Calculated properties

a collision-limit estimate on r²SCAN-D4//PBE0-D3(BJ) predicts that the gas-phase reaction [Al(NH2)3]2 → 2 Al(NH2)3 (remark: not checked against measurements; a structure keeps a stray imaginary mode) has an upper bound on log10(k∞/s⁻¹) at 200 °C of -5.1, an upper bound on log10(k∞/s⁻¹) at 300 °C of -0.9 and an upper bound on log10(k∞/s⁻¹) at 400 °C of 2.0. B2GP-PLYP-D3(BJ)//ωB97X-D3(BJ) gives dissociative electron ionisation of an isolated Si(SiH3)Cl3 molecule into Si(SiH3)Cl2⁺, atomic chlorine and 2 outgoing electrons (remark: not checked against measurements) a thermodynamic energy threshold E_thr at 0 K of 11.75 eV. rev-vdW-DF2 predicts that N in place of one Ti atom 0.2 Å below the TiN(100) surface (N moves off-site on relaxation) (remark: metastable, as the impurity lies over 1 eV lower away from the site) has a Δz of N from the topmost clean-surface atoms (positive outward) of 0.04 Å, an off-site relaxation distance of nitrogen of 1.24 Å, a distance between N and its nearest N neighbour of 1.31 Å, a net charge on nitrogen (Bader partitioning) of -0.58 e and a largest host-lattice atomic displacement u_max of 0.50 Å. r²SCAN ΔSCF predicts that an In atom (with a share of the trapped electrons; neighbours O at 2.14, 2.24, 2.25 and 2.48 Å; nearest metal In at 2.86 Å; 1.78 Å from the defect) at an O vacancy holding one H (charge -1; as H on metal; the missing O was bonded to 2 In and 1 Ga; nearest metals In at 1.8 Å, Ga at 2.1 Å, In at 2.4 Å, In at 3.5 Å and Ga at 3.5 Å) in a-InGaZnO4 (cooling rate 270 K/ps) (remark: not checked against measurements; a learned potential made the glass; it may ionize in a larger cell; metals trap two of the electrons, and in HSE06 such forms are almost never as stable as charge +1; without the cell's charged background, about 0.2 eV higher per unit of positive charge) has a XPS chemical shift ΔE_b of the In 3d level relative to its mean in the defect-free film of -0.65 eV. DFT-r2SCAN predicts that an O atom (neighbours Zn at 2.05 Å (which has 4 O), In at 2.15 Å (6 O), In at 2.17 Å (6 O), In at 2.20 Å (3 O); 3.39 Å from the defect) at an O vacancy (charge 0; the missing O was bonded to 1 In and 2 Ga; nearest metals In at 1.5 Å, Ga at 1.7 Å, Ga at 2.8 Å, Zn at 3.2 Å and Zn at 3.3 Å) in a-InGaZnO (In:Ga:Zn = 2:1:1) (remark: not checked against measurements; a learned potential made the glass; with the core hole its sign may differ) has an O 1s binding energy shift without final-state effects, relative to the O average in the defect-free film of 0.00 eV and an initial-state chemical shift of the O 1s XPS binding energy from the same atom's defect-free value of 0.34 eV. RPBE//r²SCAN+rVV10 gives the etch reaction SnF4(s) + HCl(g) → SnF3Cl(g) + HF(g) of bulk SnF4 crystal (space group I4/mmm) (remark: only r2SCAN+rVV10 has a lab check's verdict) a ΔE_overall per atom removed of -0.10 eV. PBEsol ΔSCF on HSE06 geometries gives an O atom (bonded to 1 C at 1.41 Å and 1 Si at 1.61 Å with an angle of 115°; 0.7 Å into the amorphous SiO2 from the interface) in a stack of SiO2 on diamond(111) (remark: atoms' shifts narrowly missed their lab check; one small model of the interface) a core-level shift (CLS) of O 1s from its mean binding energy at interior sites of the amorphous SiO2 of -1.35 eV, an O 1s BE shift due to initial-state effects, relative to the average BE inside the a-SiO2 layer of -0.85 eV and an O 1s binding-energy shift due to final-state effects (reference: average line inside the amorphous SiO2 film) of -0.50 eV. PBEsol (partly with r²SCAN force constants) + T-matrix and Boltzmann transport gives Ge on As's site in cubic BAs (space group F-43m) (charge -1, no free-carrier scattering, 1e20 defects/cm³) (remark: the same calculation in r2SCAN missed its lab check on dopants that give free carriers; the change in the bonds probably reaches beyond the atoms calculated) a κ_lat at 300 K with the defects modeled as pure mass disorder of 1210 W/m·K and a phonon thermal conductivity at 300 K with defect-induced force-constant changes but no mass difference of 694 W/m·K. r²SCAN+rVV10//rev-vdW-DF2 predicts that the reaction H2* → 2 H* on Ru(0001) precovered with 1.3 (EtCp) per nm² (1.59 nm² cell) (remark: the same calculation in rev-vdW-DF2 missed its lab check on clean surfaces' barriers; the clean surface's cell may differ in width) has a TS energy shift, covered minus clean surface, gas-referenced of 0.04 eV. DFT (LDA) predicts that polar orthorhombic (Pca21) HfO2 with La on 6.25% of the cation sites and Ta on 6.25% of the cation sites (stress-free, one quasi-random Hf28La2Ta2O64 cell) (remark: not checked against measurements) has an a-axis lattice parameter of 5.203 Å, a b-axis lattice constant of 5.017 Å and a cell parameter c of 5.033 Å. HISS gives interstitial H near the interface of monoclinic ZrO2(001) on amorphous SiO2 (0.9 Å into the amorphous SiO2 from interface 1, bonded to 1 O at charge +1, bonded to 1 Si at charge -1) (remark: one site in one model; one charge is only metastable; the H stays a proton, with its electrons on the stack's own atoms; its depth differs with its charge; the same calculation in HSE06 missed its lab check) a height of the +1/0 charge-state transition level above the valence band maximum of monoclinic ZrO2 of 6.25 eV. transition-state theory on HSE06-D3(BJ)//r²SCAN+rVV10 gives the reaction [C2H5O]* + MoCl5 → Cl* + [C2H5O]MoCl4 at a full inhibitor layer of ethanol (bound by EtOH + OH* → C2H5O* + H2O; 5.9 per nm²) on a-HfO2 slab with 6.7 surface OH per nm² (1.19 nm² supercell, gas pressure 10 Pa) (remark: not checked against measurements; an unconfirmed saddle; its electronic state is in doubt; one patch of a glass that a learned potential made; with estimated vibrations) a log k (base 10, k in s⁻¹) for the surface reaction from the adsorbed state at 400 °C of 2.6. rev-vdW-DF2 predicts that an ordered monolayer of the silanetriol C18H40O3Si (O-H* + R-Si(OH)3 → O-Si(OH)2R* + H2O, R = octadecyl) on 4H-SiC(0001), with one OH on each top Si atom (grafting density 4.07 molecules/nm², 1 per simulation cell) (remark: this kind of calculation missed its lab check; on the hexagonally stacked one of this polytype's two terraces; such changes were mostly too negative; the silanes aren't cross-linked) has a coating-induced vacuum level shift without band bending of 0.77 eV. HSE06-D3(BJ)//r²SCAN+rVV10 gives MoO2Cl2 adsorbed on a full inhibitor layer of bis(dimethylamino)dimethylsilane (bound by SiMe2(NMe2)2 + H* → SiC4H12N* + C2H7N; 2.0 per nm²) on β-Si3N4(0001) surface with OH and NH densities of 6.0 and 6.0 nm⁻², respectively (lateral cell area: 1.50 nm²) (remark: not checked against measurements; the slab has a lower form) a molecular adsorption energy (negative if bound) of -0.67 eV. PBEsol ΔSCF on r²SCAN+rVV10 geometries gives an O atom (in a molecule with no bond to the surface; bonded to S; accepting 2 H bonds from O) of intact adsorbed MeSO3H on α-cristobalite SiO2(101) slab with single (Q3) silanols at a coverage of 4.9 nm⁻² (surface coverage 0.61 nm⁻²) (remark: not checked against measurements) a core-level shift (CLS) of O 1s with respect to O bound to S in the free methanesulfonic acid molecule of -0.54 eV. transition-state theory on optB88-vdW//r²SCAN+rVV10 predicts that bis(diethylamino)silane adsorbed on a full inhibitor layer of aniline (bound by aniline → C6H6N* + ½ H2; 2.6 per nm²) on bare molybdenum(110) (1.54 nm² supercell, gas pressure 10 Pa) (remark: not checked against measurements; with estimated vibrations) has a log10 of the equilibrium site occupancy (fraction of sites) by the intact molecule at 250 °C, neglecting reactions of -6.9. HSE06 on r²SCAN geometries gives an In atom (bonded to 6 O at 2.09 to 2.37 Å) in amorphous In-Ga-Zn oxide (In:Ga:Zn = 2:3:1) (defect-free, quenched sample 1) (remark: such values missed their lab check, which had only other elements; a learned potential made the glass) an indium-115 quadrupolar coupling C_Q of 215 MHz. ωB97M-V//ωB97X-D3(BJ) gives gaseous AgCl(CNMe) (name: chloro(methyl isocyanide)silver) a ΔE_relax (cation, neutral geometry → cation geometry) of -0.06 eV. DFT-r2SCAN predicts that Sc_Al in cubic AlSc (space group Pm-3m) has an Ω_rel (supercell size: 108 sites) of 13.0 Å³ and a Bader charge on the Sc antisite of 1.08 e. LAK on r²SCAN geometries predicts that a Ga atom (with a share of the trapped electrons; neighbours O at 1.87, 1.89 and 1.93 Å; nearest metal In at 2.69 Å; 4.56 Å from the defect) at interstitial H (charge -1; as a hydroxyl; nearest metals Ga at 2.5 Å, In at 2.6 Å, Ga at 2.6 Å, In at 2.8 Å and Ga at 2.9 Å) in a-InGaO (In:Ga = 1:2) (remark: such values missed their lab check; a learned potential made the glass; metals trap two of the electrons, and in HSE06 such forms are almost never as stable as charge +1; includes a lasting rearrangement of the glass) has a ⁷¹Ga quadrupolar coupling constant C_Q of 13.9 MHz and an asymmetry parameter η of the electric field gradient tensor of 0.74. DFT-r2SCAN gives an In atom (bonded to 5 O; 3.54 Å from the defect) at an O vacancy (charge +2; the missing O was bonded to 4 In; nearest metals In at 2.0 Å, In at 2.4 Å, In at 2.5 Å, In at 2.7 Å and In at 3.2 Å) in amorphous In2O3 (remark: not checked against measurements; a learned potential made the glass; includes a lasting rearrangement of the glass; without the cell's charged background, about 0.2 eV higher per unit of positive charge; with the core hole its sign may differ) an In 1s binding energy shift without final-state effects, relative to the In average in the defect-free film of -0.22 eV and an initial-state chemical shift of the In 1s XPS binding energy from the same atom's defect-free value of -0.11 eV. DFT (LDA) predicts that antipolar orthorhombic (Pbca) Hf0.5Zr0.5O2 doped with 6.25 cat.% Ge (lattice-matched to the polar phase's (001) plane under -3% biaxial strain, own minimum-energy orientation, cation disorder from a single Hf15Zr15Ge2O64 SQS) (remark: not checked against measurements) has a theoretical band gap E_g (counting any defect levels) of 3.4 eV. DFT-PBEsol gives C15 Mo2Zr (space group Fd-3m) (remark: not checked against measurements) a ballistic conductance per unit area across the (001) plane of 0.655 ×10¹⁵ S/m², a ballistic conductance per unit area across the (110) plane of 0.660 ×10¹⁵ S/m², a ballistic conductance per unit area across the (111) plane of 0.640 ×10¹⁵ S/m² and a ⟨G/A⟩ in the ballistic limit, averaged over all plane normals of 0.657 ×10¹⁵ S/m². PBEsol + a Boltzmann size-effect model predicts that MoPt2 (space group Immm) ((011) top surface, current along [100], single crystal with fully diffuse surfaces) (remark: not checked against measurements; its bulk resistivity comes from a calculation that missed its lab check; the lattice has imaginary phonons at 295 K in one or more functionals) has a square-wire resistivity at 295 K and 5 nm linewidth of 15.5 micro-ohm cm, a square-wire resistivity at 295 K and 10 nm linewidth of 11.9 micro-ohm cm and a square-wire resistivity at 295 K and 20 nm linewidth of 10.1 micro-ohm cm.